First-principles data

* monoclinic NbWRu₂Ni₄Si₁₀ in C2, monoclinic: AM05 (remark: doubtful: it includes the strain energy of another functional's geometry) energy of formation -0.39 eV/atom